Calculated properties

Q: What does HSE06 give for a neutral vacancy on the P sublattice (next to 3 Mo, 2 Nb and 1 Ta) in monoclinic tantalum niobium molybdenum phosphide TaNbMoP3 (Cm) (supercell of 36 atoms)?
A: The density of states within about 0.4 eV of the Fermi energy is 0.326 states/eV per atom.

Q: What does r²SCAN give for Cu substituting for Au (next to 7 Au and 3 In) in trigonal Au-In compound Au7In3 (P-3c1) (substituted fraction x = 1/42)?
A: The density of states within about 0.4 eV of the Fermi energy is 0.238 states/eV per atom.

Q: What does vdW-DF-cx give for K substituting for La (7-fold site) in rhombohedral La-Ni-Pb compound La4Ni3Pb4 (R3) (substituted fraction x = 1/12)?
A: The density of states within about 0.4 eV of the Fermi energy is 0.734 states/eV per atom.

Task: estimate the HSE06 result for Se substituting for B in FeB-type titanium monoboride (substituted fraction x = 1/16).
Answer: density of states within about 0.4 eV of the Fermi energy 0.342 states/eV per atom

Task: estimate the optB88-vdW result for BaNbP2O8 (C2/m).
Answer: density of states within about 0.4 eV of the Fermi energy 0.522 states/eV per atom

Task: estimate the r²SCAN result for Na substituting for Ta in tetragonal Ta-Pd compound TaPd (P4/nmm) (substituted fraction x = 1/16).
Answer: density of states within about 0.4 eV of the Fermi energy 0.447 states/eV per atom

Task: estimate the GGA-PBEsol result for a neutral vacancy on the Hf sublattice in triclinic Mg-Hf-Ga compound Mg2HfGa5 (P-1) (supercell of 32 atoms).
Answer: density of states within about 0.4 eV of the Fermi energy 0.374 states/eV per atom

Task: estimate the LDA result for a neutral vacancy on the Cd sublattice in tetragonal Ca-Cu-Cd compound Ca5Cu2Cd (I4/mcm) (supercell of 32 atoms).
Answer: density of states within about 0.4 eV of the Fermi energy 0.754 states/eV per atom

Task: estimate the r²SCAN result for a neutral vacancy on the W sublattice (site 3 of 6) in orthorhombic Ti-Ta-W compound TiTaW14 (Cmmm) (supercell of 32 atoms).
Answer: density of states within about 0.4 eV of the Fermi energy 0.489 states/eV per atom

Task: estimate the AM05 result for Ta substituting for W in cubic W-Zn compound WZn6 (Fm-3m) (substituted fraction x = 1/4).
Answer: density of states within about 0.4 eV of the Fermi energy 0.558 states/eV per atom

Task: estimate the r²SCAN result for hexagonal Ti4C2PSe (P-6m2).
Answer: density of states within about 0.4 eV of the Fermi energy 0.409 states/eV per atom

Q: What does optB88-vdW give for Fe substituting for Co (site 3 of 3) in rhombohedral Ru-Co compound RuCo6 (R-3m) (x_Fe = 4.17%)?
A: The density of states within about 0.4 eV of the Fermi energy is 1.325 states/eV per atom, the spin polarisation of the electronic states near the Fermi level is -37.08 %, the total spin moment ms of the cell is 35.05 μ_B and the maximum atom-resolved spin moment is 2.487 μ_B.

Task: estimate the HSE06 result for Y2AuZn7 (C222).
Answer: density of states within about 0.4 eV of the Fermi energy 0.456 states/eV per atom

Q: What does GGA-PBEsol give for the neutral He interstitial in trigonal strontium silicide Sr3Si5 (P31m) (supercell of 24 atoms)?
A: The density of states within about 0.4 eV of the Fermi energy is 0.304 states/eV per atom.

Task: estimate the HSE06 result for a neutral vacancy on the O sublattice (5-fold site) in orthorhombic lanthanum copper oxide LaCuO3 (Imma) (supercell of 40 atoms).
Answer: density of states within about 0.4 eV of the Fermi energy 0.139 states/eV per atom

Task: estimate the r²SCAN+SOC result for a neutral vacancy on the In sublattice (13-fold site) in tetragonal Ti-W-In compound Ti4WIn3 (P4/mmm) (supercell of 32 atoms).
Answer: density of states within about 0.4 eV of the Fermi energy 0.736 states/eV per atom

Task: estimate the HSE06 result for Zr2Al2Si2C5 (R-3m).
Answer: density of states within about 0.4 eV of the Fermi energy 0.106 states/eV per atom

Task: estimate the optB88-vdW result for a neutral vacancy on the Rh sublattice in rhombohedral magnesium rhodium zinc oxide MgRh3Zn2O8 (R-3m) (supercell of 28 atoms).
Answer: density of states within about 0.4 eV of the Fermi energy 0.572 states/eV per atom

Q: What does optPBE-vdW give for a neutral Zn interstitial in hexagonal hafnium zinc antimonide Hf5ZnSb3 (P6_3/mcm) (supercell of 36 atoms)?
A: The density of states within about 0.4 eV of the Fermi energy is 0.471 states/eV per atom.

Q: What does rVV10 give for a neutral vacancy on the Mg sublattice (site 4 of 7) in orthorhombic Mg-Ni-Sn compound Mg14NiSn (Amm2) (supercell of 32 atoms)?
A: The density of states within about 0.4 eV of the Fermi energy is 0.411 states/eV per atom.

Q: What does HSE06 give for Lu substituting for In (11-fold site) in trigonal Ni-In compound Ni2In3 (P-3m1) (substituted fraction x = 1/18)?
A: The density of states within about 0.4 eV of the Fermi energy is 0.282 states/eV per atom.

Task: estimate the HSEsol result for a neutral Al interstitial in monoclinic Ca-Au-Al compound CaAu8Al4 (C2/m) (supercell of 26 atoms).
Answer: density of states within about 0.4 eV of the Fermi energy 0.256 states/eV per atom

Q: What does optB86b-vdW give for Hf substituting for Zr in orthorhombic zirconium manganese phosphide ZrMnP (Pnma) (x_Hf = 12.5%)?
A: The density of states within about 0.4 eV of the Fermi energy is 0.559 states/eV per atom, the spin polarisation of the electronic states near the Fermi level is -21.85 %, the total spin moment ms of the cell is 14.83 μ_B and the maximum atom-resolved spin moment is 1.887 μ_B.

Task: estimate the GGA-PBEsol result for Cu substituting for Fe (next to 8 Fe) in D03 Fe3Ge (substituted fraction x = 1/24).
Answer: density of states within about 0.4 eV of the Fermi energy 0.866 states/eV per atom, spin polarisation of the electronic states near the Fermi level -8.70 %, total spin moment ms of the cell 38.88 μ_B and maximum atom-resolved spin moment 2.584 μ_B

Task: estimate the HSE06 result for Lu substituting for Yb in cubic Yb-Hg compound YbHg (Pm-3m) (substituted fraction x = 1/16) (remark: doubtful).
Answer: density of states within about 0.4 eV of the Fermi energy 0.469 states/eV per atom

Q: What does r²SCAN give for S substituting for Se (site 3 of 4) in monoclinic hafnium zirconium tantalum selenide HfZr2TaSe8 (P2/m) (substituted fraction x = 1/16)?
A: The density of states within about 0.4 eV of the Fermi energy is 0.290 states/eV per atom.

Task: estimate the GGA-PBEsol result for Fe substituting for Co (site 4 of 5) in monoclinic Co-Pt compound Co5Pt7 (Cm) (substituted fraction x = 1/15).
Answer: density of states within about 0.4 eV of the Fermi energy 1.108 states/eV per atom, spin polarisation of the electronic states near the Fermi level -38.67 %, total spin moment ms of the cell 34.05 μ_B and maximum atom-resolved spin moment 2.855 μ_B

Q: What does LAK give for ZrNbGe2Sb2 (P4mm)?
A: The density of states within about 0.4 eV of the Fermi energy is 0.283 states/eV per atom.

Task: estimate the r²SCAN+rVV10 result for hexagonal Mg-Co-Sn compound Mg6CoSn2 (P-62m).
Answer: density of states within about 0.4 eV of the Fermi energy 0.414 states/eV per atom

Task: estimate the HSE06 result for neutral Au on the Ti site in tetragonal Ti-Au-Zn compound TiAu4Zn3 (P4/mmm) (supercell of 32 atoms).
Answer: density of states within about 0.4 eV of the Fermi energy 0.368 states/eV per atom

Task: estimate the revTPSS result for orthorhombic Nb2WSiGe (Pmc2_1).
Answer: density of states within about 0.4 eV of the Fermi energy 0.603 states/eV per atom

Q: What does r²SCAN give for Ag substituting for Zn in rhombohedral Sc-Ru-Zn-Ga compound Sc4Ru2ZnGa (R-3m) (substituted fraction x = 1/4)?
A: The density of states within about 0.4 eV of the Fermi energy is 0.516 states/eV per atom.